When the gas-phase reaction Hf(CH3)2Cp2 + Si(NH2)4 → Hf(CH3)(NH2)Cp2 + Si(CH3)(NH2)3 (second reactant: a molecular model of an amino group; surface modeled: silicon nitride) is calculated with transition-state theory with Eckart tunneling on PBE0-D3(BJ)//ωB97X-D3(BJ) (remark: not checked against measurements; another of the model's groups binds in the highest saddle, which may lie too low), the log10 of the rate constant in cm³ molecule⁻¹ s⁻¹ (100 °C, high-pressure limit) is -30.2, the log10 of the rate constant in cm³ molecule⁻¹ s⁻¹ (200 °C, high-pressure limit) is -27.4, the log10 of the rate constant in cm³ molecule⁻¹ s⁻¹ (300 °C, high-pressure limit) is -25.6 and the log10 of the rate constant in cm³ molecule⁻¹ s⁻¹ (400 °C, high-pressure limit) is -24.3.
When the abstraction reaction BBr3 + H → BBr2 + HBr in the gas phase is calculated with transition-state theory with Eckart tunneling on PBE0-D3(BJ)//ωB97X-D3(BJ), the log10 of the rate constant in cm³ molecule⁻¹ s⁻¹ (100 °C, high-pressure limit) is -17.9, the log10 of the rate constant in cm³ molecule⁻¹ s⁻¹ (200 °C, high-pressure limit) is -16.2, the log10 of the rate constant in cm³ molecule⁻¹ s⁻¹ (300 °C, high-pressure limit) is -15.2 and the log10 of the rate constant in cm³ molecule⁻¹ s⁻¹ (400 °C, high-pressure limit) is -14.4.
When the gas-phase abstraction Ir(MeCp)(cod) + CH3 → Ir(cyclo[C(CH2)CHCHCHCH])(cod) + CH4 (cod: 1,5-cyclooctadiene) is calculated with transition-state theory with Eckart tunneling on PBE0-D3(BJ)//ωB97X-D3(BJ) (remark: not checked against measurements), the log10 of the rate constant in cm³ molecule⁻¹ s⁻¹ (100 °C, high-pressure limit) is -17.1, the log10 of the rate constant in cm³ molecule⁻¹ s⁻¹ (200 °C, high-pressure limit) is -16.5, the log10 of the rate constant in cm³ molecule⁻¹ s⁻¹ (300 °C, high-pressure limit) is -16.1 and the log10 of the rate constant in cm³ molecule⁻¹ s⁻¹ (400 °C, high-pressure limit) is -15.7.
We ran transition-state theory with Eckart tunneling on r2SCAN-D4//ωB97X-D3(BJ) on the gas-phase reaction MoF6 + Si(NH2)4 → Mo(NH2)F5 + SiF(NH2)3 (second reactant: a molecular model of an amino group; surface modeled: silicon nitride) (remark: not checked against measurements) and found that its log10 of the rate constant in cm³ molecule⁻¹ s⁻¹ (100 °C, high-pressure limit) is -18.0, its log10 of the rate constant in cm³ molecule⁻¹ s⁻¹ (200 °C, high-pressure limit) is -17.5, its log10 of the rate constant in cm³ molecule⁻¹ s⁻¹ (300 °C, high-pressure limit) is -17.2 and its log10 of the rate constant in cm³ molecule⁻¹ s⁻¹ (400 °C, high-pressure limit) is -16.9.
When the gas-phase reaction MoH2Cp2 + Si(OH)(NH2)3 → MoH(OSi(NH2)3)Cp2 + H2 (second reactant: a molecular model of a silanol on nitride; surface modeled: silicon nitride) is calculated with transition-state theory with Eckart tunneling on PW6B95-D3(BJ)//ωB97X-D3(BJ) (remark: not checked against measurements), the log10 of the rate constant in cm³ molecule⁻¹ s⁻¹ (100 °C, high-pressure limit) is -41.9, the log10 of the rate constant in cm³ molecule⁻¹ s⁻¹ (200 °C, high-pressure limit) is -36.4, the log10 of the rate constant in cm³ molecule⁻¹ s⁻¹ (300 °C, high-pressure limit) is -32.7 and the log10 of the rate constant in cm³ molecule⁻¹ s⁻¹ (400 °C, high-pressure limit) is -30.1.
We ran transition-state theory with Eckart tunneling on r2SCAN-D4//ωB97X-D3(BJ) on the gas-phase ligand exchange Mo(CH2CHCH2)Cp(CO)2 + AlCl3 → Mo(CH2CHCH2)Cl(CO)2 + AlCpCl2 (remark: not checked against measurements; in ωB97M-V at 300 °C it's limited by the products' separation, so only an upper bound) and found that its log10 of the rate constant in cm³ molecule⁻¹ s⁻¹ (100 °C, high-pressure limit) is -28.9, its log10 of the rate constant in cm³ molecule⁻¹ s⁻¹ (200 °C, high-pressure limit) is -24.3, its log10 of the rate constant in cm³ molecule⁻¹ s⁻¹ (300 °C, high-pressure limit) is -21.4 and its log10 of the rate constant in cm³ molecule⁻¹ s⁻¹ (400 °C, high-pressure limit) is -19.3.
When the abstraction reaction RuCl2(CO)3 + H → RuCl(CO)3 + HCl in the gas phase is calculated with transition-state theory with Eckart tunneling on ωB97M-V//ωB97X-D3(BJ) (remark: not checked against measurements; in ωB97M-V at 300 °C it's limited by collisions, so only an upper bound; overstated, as the saddle lies below the reactants), the log10 of the rate constant in cm³ molecule⁻¹ s⁻¹ (100 °C, high-pressure limit) is -8.7, the log10 of the rate constant in cm³ molecule⁻¹ s⁻¹ (200 °C, high-pressure limit) is -8.6, the log10 of the rate constant in cm³ molecule⁻¹ s⁻¹ (300 °C, high-pressure limit) is -8.6 and the log10 of the rate constant in cm³ molecule⁻¹ s⁻¹ (400 °C, high-pressure limit) is -8.5.
We ran transition-state theory with Eckart tunneling on ωB97M-V//ωB97X-D3(BJ) on the gas-phase abstraction NbCl5 + CH3 → NbCl4 + CH3Cl (remark: not checked against measurements) and found that its log10 of the rate constant in cm³ molecule⁻¹ s⁻¹ (100 °C, high-pressure limit) is -15.8, its log10 of the rate constant in cm³ molecule⁻¹ s⁻¹ (200 °C, high-pressure limit) is -15.0, its log10 of the rate constant in cm³ molecule⁻¹ s⁻¹ (300 °C, high-pressure limit) is -14.5 and its log10 of the rate constant in cm³ molecule⁻¹ s⁻¹ (400 °C, high-pressure limit) is -14.2.